crystal & system & theory & remark & result \\
\hline
amorphous form of Ga$_{2}$O$_{3}$ & 108 O atoms, quenched structure 8, no defects & r2SCAN meta-GGA & such values missed their lab check; a learned potential made the glass & ¹⁷O C_Q magnitude averaged over all sites 5.15 MHz; ¹⁷O QCC C_Q (mean magnitude over the 102 oxygen atoms coordinated to 3 metal centers) 5.25 MHz; ¹⁷O QCC C_Q (mean magnitude over the 5 oxygen atoms coordinated to 4 metal centers) 2.98 MHz \\
a-In–Ga–Zn–O with cation ratio In:Ga:Zn = 3:1:1 & 98 O atoms, quenched structure 8, no defects & r2SCAN meta-GGA & such values missed their lab check; a learned potential made the glass & ¹⁷O C_Q magnitude averaged over all sites 3.56 MHz; ¹⁷O QCC C_Q (mean magnitude over the 42 oxygen atoms coordinated to 3 metal centers) 4.72 MHz; ¹⁷O QCC C_Q (mean magnitude over the 53 oxygen atoms coordinated to 4 metal centers) 2.66 MHz \\
amorphous In-Zn oxide (In:Zn = 5:1) & 102 O atoms, defect-free, quenched sample 5 & HSE06 on r2SCAN geometries & such values missed their lab check; a learned potential made the glass & ¹⁷O C_Q magnitude averaged over all sites 3.09 MHz; ¹⁷O QCC C_Q (mean magnitude over the 28 oxygen atoms coordinated to 3 metal centers) 4.74 MHz; ¹⁷O QCC C_Q (mean magnitude over the 73 oxygen atoms coordinated to 4 metal centers) 2.48 MHz \\